We ran optB88-vdW//rev-vdW-DF2 on the reaction Cu(hfac)(vtms)* + H* → Cu(vtms)* + Hhfac* on Al-terminated θ-CuAl2(001) precovered with 13.7 H per nm² (1.83 nm² cell, Hhfac: hexafluoroacetylacetone (enol), hfac: hexafluoroacetylacetonate, vtms: vinyltrimethylsilane, SiC5H12) (remark: the same calculation in rev-vdW-DF2 missed its lab check on clean surfaces' barriers; the surface itself rearranges; the layer rearranges into a higher form than its reference, and a lower one may exist; may include a further rebuilding of the surface; it binds differently on the clean surface; the clean surface's cell may differ in width; the clean surface's value is doubtful) and found that its coverage-induced shift of the transition-state energy from its clean-surface value, both relative to the gas phase is 1.60 eV.
When a H interstitial defect in cubic indium phosphide (F-43m) (charge 0, spin 1/2, about C3v symmetry, nucleus: In with 3 P at 2.58 Å, with the most spin) is calculated with DFT-HSE06 (remark: this charge is never the stable one), the Voronoi spin population of the atom is 0.365 electrons, the integrated s spin density inside the atomic PAW sphere is 0.139 electrons, the p contribution to the site's PAW-sphere spin magnetisation is 0.187 electrons and the N_d↑ − N_d↓ in the atom's PAW sphere is 0.001 electrons.
We ran r2SCAN on HSE06 geometries on Be on C's site next to O on C's site in C (Fd-3m) (charge -1, spin 1/2, about Cs symmetry, nucleus: C with 4 C at 1.54 to 1.55 Å, 2.52 Å from the atom with the most spin, mean of 2 alike) and found that its Voronoi spin population of the atom is 0.011 electrons.
When an O atom (bonded to 1 In, 1 Ga and 2 Zn; to 1 Ga and 2 Zn without the defect; 3.94 Å from the defect) at interstitial H (charge -1; as H on metal; nearest metals Zn at 1.7 Å, Ga at 2.0 Å, Zn at 2.0 Å, Ga at 3.1 Å and Zn at 3.2 Å) in amorphous multicomponent oxide with In, Ga and Zn cations in a mole ratio of 2:1:2 is calculated with DFT-r2SCAN (remark: such values missed their lab check; a learned potential made the glass; usually not the lowest form at this charge), the NQCC C_Q for ¹⁷O is 1.67 MHz and the electric field gradient asymmetry parameter is 0.43.